{"formula": "amorphous InGaZnO4 (cooled at 270 K/ps)", "case": "O atom (bonded to 2 In and 1 Ga; to 2 In, 1 Ga and 1 Zn without the defect; 3.37 Å from the defect) at an O vacancy (charge +2; the missing O was bonded to 2 In and 1 Ga; nearest metals Ga at 2.1 Å, In at 2.4 Å, In at 2.8 Å, Ga at 3.5 Å and In at 3.8 Å)", "xc": "r²SCAN", "remark": "such values missed their lab check; a learned potential made the glass; includes a lasting rearrangement of the glass; the sign means little, as η is near 1", "quadrupole coupling C_Q of ¹⁷O [MHz]": -4.93, "field-gradient asymmetry η": 0.97}
{"formula": "a-In–Ga–Zn–O with cation ratio In:Ga:Zn = 1:3:6", "case": "O atom (bonded to 1 Ga and 3 Zn at 1.91 to 2.23 Å), melt-quench model no. 2, without defects", "xc": "LAK on r2SCAN geometries", "remark": "such values missed their lab check; a learned potential made the glass", "quadrupole coupling C_Q of ¹⁷O [MHz]": 1.37}
{"formula": "amorphous Ga2O3", "case": "O atom (bonded to 3 Ga; 3.04 Å from the defect) at an O vacancy (charge +2; the missing O was bonded to 4 Ga; nearest metals Ga at 1.9 Å, Ga at 2.1 Å, Ga at 2.4 Å, Ga at 2.6 Å and Ga at 3.1 Å)", "xc": "LAK on r2SCAN geometries", "remark": "such values missed their lab check; a learned potential made the glass", "quadrupole coupling C_Q of ¹⁷O [MHz]": 5.51}
{"formula": "amorphous In-Zn oxide (In:Zn = 1:1)", "case": "O atom (bonded to 4 In at 2.14 to 2.36 Å), defect-free, quenched sample 1", "xc": "r²SCAN", "remark": "such values missed their lab check; a learned potential made the glass", "quadrupole coupling C_Q of ¹⁷O [MHz]": 2.76, "field-gradient asymmetry η": 0.47}
{"formula": "amorphous In-Zn-O with In:Zn = 1:3", "case": "O atom (bonded to 2 In and 2 Zn; 2.88 Å from the defect) at an O vacancy holding one H (charge +1; as H on metal; the missing O was bonded to 2 In and 2 Zn; nearest metals In at 2.1 Å, Zn at 2.2 Å, In at 2.5 Å, Zn at 2.7 Å and Zn at 2.7 Å)", "xc": "HSE06 on r2SCAN geometries", "remark": "such values missed their lab check; a learned potential made the glass", "quadrupole coupling C_Q of ¹⁷O [MHz]": 3.96}
{"formula": "a-In–Ga–Zn–O with cation ratio In:Ga:Zn = 2:1:1", "case": "O atom (bonded to 3 In and 1 Zn; 3.22 Å from the defect) at an O vacancy (charge 0; the missing O was bonded to 1 In and 2 Ga; nearest metals Ga at 1.6 Å, Ga at 1.6 Å, In at 2.1 Å, Zn at 3.2 Å and In at 3.2 Å)", "xc": "HSE06 on r2SCAN geometries", "remark": "such values missed their lab check; a learned potential made the glass", "quadrupole coupling C_Q of ¹⁷O [MHz]": 2.66}
{"formula": "amorphous In-Ga-Zn oxide (In:Ga:Zn = 4:1:1)", "case": "O atom (bonded to 1 In, 1 Ga and 2 Zn at 1.81 to 2.17 Å), defect-free, quenched sample 2", "xc": "r2SCAN with semicore states", "remark": "such values missed their lab check; a learned potential made the glass", "quadrupole coupling C_Q of ¹⁷O [MHz]": 3.13}
{"formula": "amorphous In-Ga-Zn oxide (In:Ga:Zn = 1:1:2)", "case": "O atom (bonded to 1 Ga and 2 Zn at 1.81 to 2.00 Å), defect-free, quenched sample 3", "xc": "LAK on r2SCAN geometries", "remark": "such values missed their lab check; a learned potential made the glass", "quadrupole coupling C_Q of ¹⁷O [MHz]": 3.86}